DFT results

Task: estimate the DFT (r2SCAN) result for the (010) surface of Tm2CdPb3 (Cmmm).
Answer: surface energy 0.66 J/m²